DFT results

Within r²SCAN+rVV10, an isolated W adatom on strained Au(111) (in-plane ε_xx = ε_yy = −1.5%) is found to have a closest Au separation at the diffusion saddle point (lowest-barrier hop) of 2.60 angstrom, a perpendicular height at the transition state for the most favourable hop, referenced to the clean surface's highest atom of 1.95 angstrom, a Bader charge at the saddle point for the most favorable hop of 0.67 e and an absolute value of the Hirshfeld-projected spin moment on the adatom, easiest-hop TS of 3.66 μ_B.